First-principles data

formula  case  theory  remark  result
OSG (SiCOH) with two methyl groups per three Si atoms (modeled as Si₂₇C₁₈O₄₅H₅₄)  reaction Si-CH3 + HBr → Si-Br + CH4 of one molecule with one Si-CH3 bond, unreacted molecule next to one representative bond, d(Si–C) = 1.83 Å, attacked Si bound to 3 O + 1 C, leaving C to 3 H + 1 Si, angles to the bond at C = 109°, 110°, 113°  r2SCAN+rVV10  the glass is a bond-switching model  r(Si_attacked–C_leaving) 1.82 angstrom; internuclear distance r between the attacked silicon and the bromine of the attacking molecule 4.18 angstrom; distance of the transferred hydrogen atom from the molecule's bromine atom 1.45 angstrom; distance of the transferred hydrogen atom from the leaving carbon atom 2.94 angstrom
Si₃₆N₂₂C₂₈H₅₄ model of a-SiCN:H at 39 at% H  reaction Si-C + CH3OH → Si-OCH3 + H-C of one molecule with one Si-C bond, unreacted molecule next to one representative bond, d(Si–C) = 1.9 Å, attacked Si bound to 1 N + 3 C, leaving C to 1 H + 3 Si, angles to the bond at C = 104°, 110°, 121°  r2SCAN+rVV10  the glass is a bond-switching model  r(Si_attacked–C_leaving) 1.89 angstrom; internuclear distance r between the attacked silicon and the oxygen of the attacking molecule 4.85 angstrom; distance of the transferred hydrogen atom from the molecule's oxygen atom 0.97 angstrom; distance of the transferred hydrogen atom from the leaving carbon atom 3.72 angstrom
SiOCN (amorphous, 11 at% H, model formula Si₄₀O₄₀N₁₈C₁₀H₁₄)  reaction Si-C + NH3 → Si-NH2 + H-C of one molecule with one Si-C bond, at one 1.88 Å bond picked as typical, with the attacked Si bonded to 2 O, 1 N and 1 C, and the leaving C to 2 H and 2 Si at angles of 106°, 106° and 129° to the bond, with the molecule beside it, before it reacts  r2SCAN+rVV10  the glass is a bond-switching model  r(Si_attacked–C_leaving) 1.89 angstrom; internuclear distance r between the attacked silicon and the nitrogen of the attacking molecule 3.54 angstrom; distance of the transferred hydrogen atom from the molecule's nitrogen atom 1.02 angstrom; distance of the transferred hydrogen atom from the leaving carbon atom 4.67 angstrom
a-SiC:H with 42 at.% H (modeled as Si₄₀C₄₄H₆₀)  reaction Si-CH3 + NH3 → Si-NH2 + CH4 of one molecule with one Si-CH3 bond, at one 1.89 Å bond picked as typical, with the attacked Si bonded to 4 C, and the leaving C to 3 H and 1 Si at angles of 111°, 111° and 112° to the bond, with the molecule beside it, before it reacts  r2SCAN+rVV10  the glass is a bond-switching model  r(Si_attacked–C_leaving) 1.90 angstrom; internuclear distance r between the attacked silicon and the nitrogen of the attacking molecule 3.64 angstrom; distance of the transferred hydrogen atom from the molecule's nitrogen atom 1.02 angstrom; distance of the transferred hydrogen atom from the leaving carbon atom 2.83 angstrom
organosilicate glass (SiCOH) with CH2 as a quarter of its bridges (modelled as Si32C16O48H32)  reaction Si-C + HCl → Si-Cl + H-C of one molecule with one Si-C bond, at one 1.84 Å bond picked as typical, with the attacked Si bonded to 3 O and 1 C, and the leaving C to 2 H and 2 Si at angles of 105°, 106° and 132° to the bond, in the product  r2SCAN+rVV10  the glass is a bond-switching model  r(Si_attacked–C_leaving) 3.16 angstrom; internuclear distance r between the attacked silicon and the chlorine of the attacking molecule 2.05 angstrom; distance of the transferred hydrogen atom from the molecule's chlorine atom 3.07 angstrom; distance of the transferred hydrogen atom from the leaving carbon atom 1.09 angstrom
organosilicate glass (SiCOH) with one methyl group to three Si (modelled as Si30C10O55H30)  reaction Si-CH3 + HF → Si-F + CH4 of one molecule with one Si-CH3 bond, at one 1.84 Å bond picked for a low transition state, with the attacked Si bonded to 3 O and 1 C, and the leaving C to 3 H and 1 Si at angles of 110°, 111° and 112° to the bond, with the molecule beside it, before it reacts  r2SCAN+rVV10  the glass is a bond-switching model  r(Si_attacked–C_leaving) 1.83 angstrom; internuclear distance r between the attacked silicon and the fluorine of the attacking molecule 3.40 angstrom; distance of the transferred hydrogen atom from the molecule's fluorine atom 0.95 angstrom; distance of the transferred hydrogen atom from the leaving carbon atom 3.26 angstrom
SiBCN (amorphous, 8 at% H, model formula Si₂₈B₂₄N₅₄C₈H₁₀)  reaction Si-C + H2O → Si-OH + H-C of one molecule with one Si-C bond, at one 1.82 Å bond picked for a low transition state, with the attacked Si bonded to 3 N and 1 C, and the leaving C to 1 B and 2 Si at angles of 106° and 133° to the bond, in the product  r2SCAN+rVV10  the glass is a bond-switching model; other bonds change too; the attacked bond doesn't fully break  r(Si_attacked–C_leaving) 1.96 angstrom; internuclear distance r between the attacked silicon and the oxygen of the attacking molecule 1.77 angstrom; distance of the transferred hydrogen atom from the molecule's oxygen atom 2.35 angstrom; distance of the transferred hydrogen atom from the leaving carbon atom 1.11 angstrom
organosilica glass (SiCOH) with equimolar CH3 and Si (model composition Si₂₂C₂₂O₃₃H₆₆)  reaction Si-CH3 + H2 → Si-H + CH4 of one molecule with one Si-CH3 bond, unreacted molecule next to one representative bond, d(Si–C) = 1.84 Å, attacked Si bound to 3 O + 1 C, leaving C to 3 H + 1 Si, angles to the bond at C = 111°, 111°, 111°  r2SCAN+rVV10  the glass is a bond-switching model  r(Si_attacked–C_leaving) 1.84 angstrom; distance between the attacked Si and the attacking H of the molecule 4.34 angstrom; distance between the attacking H of the molecule and the transferred H 0.75 angstrom; distance of the transferred hydrogen atom from the leaving carbon atom 3.69 angstrom
amorphous SiOC (9 at.% C, no H, modeled as Si₄₂C₁₀O₆₄)  reaction Si-C + H2O → Si-OH + H-C of one molecule with one Si-C bond, at one 2.05 Å bond picked for a low transition state, with the attacked Si bonded to 2 O and 2 C, and the leaving C to 4 Si at angles of 100°, 101° and 113° to the bond, in the product  r2SCAN+rVV10  the glass is a bond-switching model  r(Si_attacked–C_leaving) 3.38 angstrom; internuclear distance r between the attacked silicon and the oxygen of the attacking molecule 1.64 angstrom; distance of the transferred hydrogen atom from the molecule's oxygen atom 3.89 angstrom; distance of the transferred hydrogen atom from the leaving carbon atom 1.10 angstrom
Si₄₆N₃₂C₂₆H₂₈ model of a-SiCN:H at 21 at% H  reaction Si-C + H2O → Si-OH + H-C of one molecule with one Si-C bond, at one 1.92 Å bond picked as typical, with the attacked Si bonded to 1 H, 1 N and 2 C, and the leaving C to 4 Si at angles of 97°, 111° and 119° to the bond, with the molecule beside it, before it reacts  r2SCAN+rVV10  the glass is a bond-switching model  r(Si_attacked–C_leaving) 1.99 angstrom; internuclear distance r between the attacked silicon and the oxygen of the attacking molecule 1.98 angstrom; distance of the transferred hydrogen atom from the molecule's oxygen atom 1.03 angstrom; distance of the transferred hydrogen atom from the leaving carbon atom 2.72 angstrom